formula	system	functional	remark	result
the aqueous reaction H2O + GeF2(OH)(SiH3) → GeF2(OH)2 + SiH4	undissociated molecules at 1 mol/L in pure water, no explicit solvent	LC-ωPBE-D3(BJ)/SMD//B3LYP-D4	checked against only a few measurements	Gibbs energy of reaction at 25 °C -5.5 kJ/mol
H3PO4 + Si(SiH3)3(NHSiH3) → SiH3(NH2) + Si(SiH3)3(OP(O)(OH)2) in aqueous solution	1 M undissociated species in pure water, implicit solvent only	PBE0-D3(BJ)/SMD//B3LYP-D4	checked against only a few measurements	Gibbs energy of reaction at 25 °C -21.3 kJ/mol
the aqueous reaction Si(NH2)3(NHSiF3) + H2O → Si(NH2)4 + SiF3(OH)	undissociated molecules at 1 mol/L in pure water, no explicit solvent	ωB97M-V/SMD//B3LYP-D4	checked against only a few measurements	Gibbs energy of reaction at 25 °C -18.7 kJ/mol; electronic energy of reaction -0.2 kJ/mol
reaction of H2O with Zn(OH)(SH)(H2O)2 in water to give H2S and Zn(OH)2(H2O)2	1 M undissociated species in pure water, implicit solvent only	ωB97M-V/C-PCM//B3LYP-D4	checked against only a few measurements	Gibbs energy of reaction at 25 °C 52.8 kJ/mol